Q: What does r2SCAN+rVV10 give for TiGa2 (I4_1/amd)?
A: The magnetic moment is 0.00 Bohr magnetons per atom.

Task: estimate the r²SCAN result for TiSnO4 (Cmm2).
Answer: density 5.65 g/cm^3, energy relative to competing phases 24 meV/atom and energy of cohesion 5.79 eV atom⁻¹

Task: estimate the r²SCAN result for KBrO3 (R3m).
Answer: maximum thickness-mode coupling k_t² for longitudinal bulk acoustic waves 39.7 %, highest longitudinal piezoelectric charge constant 44.7 pC/N, maximum longitudinal piezoelectric constant e33 0.87 C/m², max. clamped-film piezoelectric constant e31,f 0.28 C/m², piezoelectric voltage coefficient g33 along the direction of its maximum 534.3 mV m/N and maximum energy harvesting figure of merit e31,f²/ε 0.9 GPa

Task: estimate the r2SCAN+rVV10 result for AlF3 (aluminum fluoride) (I4_132).
Answer: frequency of the softest optical mode at the Brillouin-zone center 94 cm^-1 and max. Gamma-point phonon frequency (incl. LO/TO splitting) 728 cm^-1

Task: estimate the r²SCAN result for ordered LiBa0.5Sr0.5F3 (Fm-3m).
Answer: clamped-ion permittivity ε∞ computed with the r2SCAN functional 2.42

Q: What does r2SCAN+U+V (U and V by linear response) give for CrSeCl (Pmma) (element: Cr)?
A: The highest r2SCAN+U+V on-site magnetic moment is 3.09 μ_B.

Task: estimate the r²SCAN result for LaRuSi3 (I4mm).
Answer: density 5.94 g/cm^3, energy relative to competing phases 4 meV/atom, energy of cohesion 5.58 eV atom⁻¹ and total DOS at the Fermi energy 0.37 per eV per atom

Task: estimate the r2SCAN+rVV10 result for Tl3SbS4 (I-43m).
Answer: density 6.36 g/cm^3, energy relative to competing phases 27 meV/atom and energy of cohesion 3.13 eV atom⁻¹
In experiments on Tl3SbS4 (P1), the density is 6.45 g/cm³ (X-ray density, X-ray diffraction).

Task: estimate the r²SCAN result for Cs2Rb2(N3)3Cl (Pn-3) (remark: with a line 84% as strong at 170 cm⁻¹).
Answer: wavenumber of the most intense Raman band in the 120–400 cm⁻¹ region 134 cm^-1

Q: What does r2SCAN, from the Fermi surface give for Nb2Al (I4/mmm)?
A: The mean plasma energy ħω_p is 3.92 eV.

Task: estimate the r²SCAN result for Na4Mg5Se5Cl4 (I4/mmm).
Answer: εs 12.4

Q: What does r²SCAN give for SrZnN (P4/nmm)?
A: The width of the transparency window above the lowest plasmon is 0.00 eV, the width of the energy window where the principal components of Re ε differ in sign is 0.94 eV, the CIE 1976 a,b chroma is 5, the L* colour parameter is 57, the redness (a*) is 2 and the b* is -4.